Compound  Symmetry  Case  Theory  Remark  Result
Cr3Mo4  I4/mmm  (100) facet, 7.5 Å thick film  DFT-PBEsol  -  average DOS within approximately ±0.2 eV of the Fermi level 1.057 states/eV per atom
Al6FeGe2  P-62m  -  DFT-r2SCAN  -  average DOS within approximately ±0.2 eV of the Fermi level 0.290 states/eV per atom
Ni4Pd3Pt  I4/mmm  -  DFT-r2SCAN  -  average DOS within approximately ±0.2 eV of the Fermi level 1.195 states/eV per atom; spin polarization near E_F -75.97 %; highest spin magnetic moment among all atomic sites 0.948 Bohr magnetons
MnAu2Ag  I-4m2  (100) surface, 4.0 Å film  HSEsol  doubtful  average DOS within approximately ±0.2 eV of the Fermi level 0.349 states/eV per atom; spin polarization near E_F 0.48 %
AlK2F6  -  (10-10) thin film, slab thickness of about 10 Å, surface indexed in the ordered cell  DFT (LDA)  -  average DOS within approximately ±0.2 eV of the Fermi level 1.448 states/eV per atom
In2Y3La  Pmc21  (110) facet, 14.0 Å thick film  DFT-r2SCAN  -  average DOS within approximately ±0.2 eV of the Fermi level 0.901 states/eV per atom
WNbTe4  Cm  2D sheet, 2-layer slab  DFT (LDA)  -  average DOS within approximately ±0.2 eV of the Fermi level 0.593 states/eV per atom
Ni2LaMgAs2  P-3m1  (11-20) facet, 8.2 Å thick film  DFT (LDA)  -  average DOS within approximately ±0.2 eV of the Fermi level 0.649 states/eV per atom
Ni2La2GeSi  P-6m2  (11-20) facet, 4.1 Å thick film  DFT-HSE06  -  average DOS within approximately ±0.2 eV of the Fermi level 0.711 states/eV per atom
PdIr2Y4  R-3m  (10-11) facet, 8.2 Å thick film  r2SCAN+D3(BJ)-ATM  -  average DOS within approximately ±0.2 eV of the Fermi level 0.789 states/eV per atom
FeNaP  P4/nmm  -  DFT-HSE06  -  average DOS within approximately ±0.2 eV of the Fermi level 0.238 states/eV per atom
Pt2Fe  I4/mmm  (110) facet, 9.6 Å thick film  rVV10  -  average DOS within approximately ±0.2 eV of the Fermi level 0.901 states/eV per atom; spin polarization near E_F -29.11 %; highest spin magnetic moment among all atomic sites 3.061 Bohr magnetons
Co2Fe7  P-3m1  -  optPBE-vdW  -  average DOS within approximately ±0.2 eV of the Fermi level 0.689 states/eV per atom; spin polarization near E_F 14.36 %; highest spin magnetic moment among all atomic sites 2.520 Bohr magnetons
NiCo4  Immm  -  DFT-PBEsol  -  average DOS within approximately ±0.2 eV of the Fermi level 1.095 states/eV per atom; spin polarization near E_F -72.21 %; isotropic shear modulus μ (Hill approximation) 114.6 GPa; VRH Young's modulus 296.7 GPa; highest spin magnetic moment among all atomic sites 1.683 Bohr magnetons; Voigt-Reuss-Hill Poisson ratio ν_VRH 0.294
GaRu2V2  Cmcm  -  r2SCAN+SOC  -  average DOS within approximately ±0.2 eV of the Fermi level 0.442 states/eV per atom
Mo2VC2  R-3m  -  DFT-r2SCAN  -  average DOS within approximately ±0.2 eV of the Fermi level 0.526 states/eV per atom
CoFe3Mn  Imm2  (010) facet, 3.5 Å thick film  DFT-r2SCAN  -  average DOS within approximately ±0.2 eV of the Fermi level 0.636 states/eV per atom; spin polarization near E_F -59.76 %
ScGe  -  (001) thin film, thickness ~10 Å, Lu replacing the outermost Sc atoms  DFT-r2SCAN  -  average DOS within approximately ±0.2 eV of the Fermi level 0.634 states/eV per atom
SnNi3Pt4  I4/mmm  (100) facet, 9.7 Å thick film  DFT-r2SCAN  -  average DOS within approximately ±0.2 eV of the Fermi level 0.808 states/eV per atom; spin polarization near E_F -49.01 %; highest spin magnetic moment among all atomic sites 1.046 Bohr magnetons
GaNiRh2Sc4  R-3m  (10-10) facet, 5.2 Å thick film  DFT-r2SCAN  -  average DOS within approximately ±0.2 eV of the Fermi level 0.739 states/eV per atom
FeCo5Ga4  P4/mmm  -  DFT-PBEsol  -  average DOS within approximately ±0.2 eV of the Fermi level 0.534 states/eV per atom; spin polarization near E_F 12.05 %; isotropic shear modulus μ (Hill approximation) 82.61 GPa; VRH Young's modulus 218.0 GPa; single-crystal elastic constant C11 263.2 GPa; single-crystal elastic constant C12 172.6 GPa
BaMgAgGa  R3m  -  HSE03+SOC  -  average DOS within approximately ±0.2 eV of the Fermi level 0.566 states/eV per atom; Fermi-surface average of v_F 3.733 10⁵ m/s
Rh7In3  C2/m  (110) surface, 7.7 Å film  r2SCAN+D3(BJ)+SOC  -  average DOS within approximately ±0.2 eV of the Fermi level 1.014 states/eV per atom
SnZrTe4  Imma  (110) facet, 14.0 Å thick film  DFT-PBEsol  -  average DOS within approximately ±0.2 eV of the Fermi level 0.308 states/eV per atom
CrFe2Pd8  C2/m  (001) surface, 11.6 Å film  r2SCAN+rVV10  not the ground state  average DOS within approximately ±0.2 eV of the Fermi level 0.798 states/eV per atom; spin polarization near E_F -6.46 %; highest spin magnetic moment among all atomic sites 3.603 Bohr magnetons
Al4Cr2Zr  I4/mmm  (101) facet, 11.8 Å thick film  DFT (LDA)  -  average DOS within approximately ±0.2 eV of the Fermi level 0.707 states/eV per atom
Cu4In  Imma  -  DFT-r2SCAN  -  average DOS within approximately ±0.2 eV of the Fermi level 0.292 states/eV per atom
Sc2GeS  R-3m  (10-10) facet, 6.4 Å thick film  DFT-PBEsol  -  average DOS within approximately ±0.2 eV of the Fermi level 0.661 states/eV per atom
Hg2U  P6/mmm  (10-10) facet, 17.6 Å thick film  DFT (LDA)  -  average DOS within approximately ±0.2 eV of the Fermi level 2.038 states/eV per atom; spin polarization near E_F 55.87 %; highest spin magnetic moment among all atomic sites 2.500 Bohr magnetons
SnCuPt4  C2/m  (100) facet, 6.6 Å thick film  DFT-PBEsol  -  average DOS within approximately ±0.2 eV of the Fermi level 0.824 states/eV per atom
Ta3Mo2Fe  P4/mmm  -  DFT-r2SCAN  -  average DOS within approximately ±0.2 eV of the Fermi level 0.643 states/eV per atom; spin polarization near E_F 22.53 %; highest spin magnetic moment among all atomic sites 1.793 Bohr magnetons
In3Zr5  Fmmm  (110) facet, 7.6 Å thick film  HSE12  -  average DOS within approximately ±0.2 eV of the Fermi level 0.743 states/eV per atom